{"compound": "diamond-cubic germanium", "space_group": "Fd-3m, no. 227", "system": "Li_i–Al_Ge, at the measured lattice, charge 0, atom: Ge with 3 Ge at 2.44 to 2.48 Å, 1 Al at 2.48 Å and 1 Li at 2.80 Å, 2.5 Å from the defect", "method": "HSE06 ΔSCF on r2SCAN geometries", "remark": "such values missed their lab check; one k-point can split like atoms by about 0.3 eV", "core-level Ge 2p binding-energy shift (relative to the perfect crystal) [eV]": -0.29}
{"compound": "GeO2/Ge(001) interface", "system": "Ge atom (bonded to 2 O at 1.75 to 2.04 Å and 2 Ge at 2.43 to 2.45 Å; 2.5 Å from the defect's centre; 1.0 Å into the Ge from the interface) at interstitial H (charge +1; 0.1 Å into the amorphous GeO2 from the interface) in a stack", "method": "PBEsol ΔSCF on HSE06 geometries", "remark": "atoms' shifts narrowly missed their lab check; one small model of the interface; a final state kept from drawing electrons into an empty level", "core-level Ge 2p binding-energy shift (relative to the same atom without the defect) [eV]": 0.59, "initial-state part of the Ge 2p shift (relative to the same atom without the defect) [eV]": 0.74, "final-state (screening) part of the Ge 2p shift (relative to the same atom without the defect) [eV]": -0.15}